Computed values

With Boltzmann equation in r2SCAN, we obtain for MgKAs in P4/nmm (temperature: 300) an average κ_L at 300 K (BTE, r2SCAN) of 4.55 W m-1 K-1, a lowest directional κ_L at 300 K (r2SCAN) of 1.92 W m-1 K-1, a κ_L,max/κ_L,min (r2SCAN, 300 K) of 3.1, a mean phonon Γ/ω (r2SCAN, 300 K) of 1.4 % and a Wigner coherence term as a fraction of the total lattice thermal conductivity at 300 K (r2SCAN, Boltzmann transport) of 1.82 %.